Simulation summary

Formula; Symmetry; Case; Method; Remark; Result
H-transfer step from adsorbed CH2NCH2 to the Cu(111) surface, CH2NCH2* → CH2NCH* + H*; -; -; harmonic transition-state theory on optB88-vdW//rev-vdW-DF2; the same calculation in rev-vdW-DF2 missed its lab check on barriers; "log₁₀ of the forward rate constant k_f (s⁻¹) at 200 °C 1.8; log₁₀ of the forward rate constant k_f (s⁻¹) at 300 °C 3.9; log₁₀ of the forward rate constant k_f (s⁻¹) at 400 °C 5.4; log10 of the reverse rate coefficient in s⁻¹ per surface site at 300 °C, for unit coverages of the reacting species 8.7"
diamond cubic Si; Fd-3m; Sb on Si's site next to a vacancy of Si, charge -1, atom: Sb with 6 Si at 2.82 to 2.83 Å, part of the defect; HSE06 ΔSCF on r2SCAN geometries; "such values missed their lab check, which had only other elements; the ground state's spin is unsure; one k-point can split like atoms by about 0.3 eV"; Sb 3d XPS chemical shift vs. Sb on the Si site (q = +1) -0.77 eV
the reaction Mo((CH3)3CN)(NH)* → Mo(NH)* + (CH3)3CN* on Mo/N-terminated β-Mo2N(001); -; -; harmonic transition-state theory on rev-vdW-DF2; "this method missed its lab check on barriers; the program warned about an electronic state; only an estimate, as no saddle converged"; "log₁₀ of the forward rate constant k_f (s⁻¹) at 200 °C -1.8; log₁₀ of the forward rate constant k_f (s⁻¹) at 300 °C 0.8; log₁₀ of the forward rate constant k_f (s⁻¹) at 400 °C 2.6; log10 of the reverse rate coefficient in s⁻¹ per surface site at 300 °C, for unit coverages of the reacting species 10.1"
an isolated pair of neutral Cr and Zn atoms; -; lowest electronic state found, positive if the Zn end is positive; scalar-relativistic r2SCAN; -; "μ at 1.2 Å separation -4.26 D; μ at 1.3 Å separation -2.54 D; μ at 1.4 Å separation -0.03 D; μ at 1.5 Å separation -0.13 D; μ at 1.6 Å separation -0.23 D; μ at 1.8 Å separation -0.40 D"
isolated system of one neutral yttrium atom and one neutral bismuth atom; -; lowest electronic state found, relative to the separate atoms; scalar-relativistic PBE0; "not checked against measurements; lacks spin-orbit coupling, which matters here"; "potential energy of interaction with the atoms 1.8 Å apart 13.40 eV; potential energy of interaction with the atoms 2 Å apart 4.934 eV; potential energy of interaction with the atoms 2.2 Å apart 0.617 eV; potential energy of interaction with the atoms 2.4 Å apart -1.348 eV; potential energy of interaction with the atoms 2.6 Å apart -1.994 eV"
trigonal Pd2In3; P-3m1; -; PBEsol + Boltzmann transport; the same calculation in r2SCAN missed its lab check; "phonon-limited electrical resistivity along a at 295 K 7.91 μΩ cm; electrical resistivity due to phonon scattering at 295 K, current along c 12.1 μΩ cm; average electrical resistivity over crystal directions at 295 K, phonon scattering only 8.95 μΩ cm"
reaction MoCl(CO)5⁺(g) → MoCl(CO)4⁺(g) + CO(g); -; -; ωB97M-V//ωB97X-D3(BJ); "not checked against measurements; far from the other functionals; a ground state's spin is unsure"; energy of dissociation at 0 K 1.34 eV
a proton bound to O at the 180° domain wall on (11-20) in R3c LiNbO3; -; the Y wall, charge +1, defect at (0.625, 0.875, 0.25) of the non-polar parent's rhombohedral cell, one defect per 82 Å² of wall; r2SCAN+rVV10; -; "distance from H to its nearest bonded neighbour at the lowest-energy domain-wall site 0.98 Å; H Bader charge at the energetically favoured wall site 0.59 e; minimum H bond length in the lower-energy domain 0.98 Å; net Bader charge of H in the lower-energy domain 0.59 e"
pristine molybdenum (110) substrate; -; Cl atom (bonded to 3 Mo of the surface) of the adsorbed product of the step BCl3 → BCl2* + Cl*, coverage 0.89 per nm²; r2SCAN ΔSCF on r2SCAN+rVV10 geometries; "not checked against measurements; the product may have lower forms"; "ΔE_B(Cl 2p3/2) relative to B-bonded Cl in BCl3 gas with the surface's pre-adsorption work function added -2.83 eV; initial-state term of ΔE_B(Cl 2p3/2) relative to Cl attached to B in BCl3 gas, after adding the work function Φ of the adsorbate-free surface 0.59 eV; final-state relaxation contribution to the Cl 2p3/2 chemical shift from chlorine bonded to boron in the free BCl3 molecule, vacuum-referenced by adding the adsorbate-free surface's work function -3.42 eV"
fluorinated bixbyite In2O3(111), with 3.4 F per nm²; -; reaction In* + 3 F* + Ga(NMe2)3(g) → In vacancy + InF2(NMe2)(g) + GaF(NMe2)2(g) at a top In atom (originally bonded to 3 O and 3 F), 1.78 nm² cell; ωB97M-V//r2SCAN+rVV10; r2SCAN+rVV10 missed its lab check on which materials etch; overall reaction energy per removed atom 6.35 eV
bare (-111) surface of monoclinic ZrO2; -; O atom (bonded to H and C, and to Zr of the surface) of intact adsorbed HCOOH, coverage 0.75 per nm²; PBEsol ΔSCF on r2SCAN+rVV10 geometries; "its lab check passed, but had no case like this; at best metastable, as a reacted form is lower"; "BE(O 1s) relative to E_vac of the surface prior to adsorption (single-line experimental calibration) 538.53 eV; O 1s chemical shift referenced to the substrate's own O 1s line 3.19 eV"
gas-phase EI fragmentation BFI + e⁻ → [BI]⁺ + F + 2e⁻; -; -; r2SCAN-D4//ωB97X-D3(BJ); not checked against measurements; thermochemical reaction threshold ΔE(0 K) 14.89 eV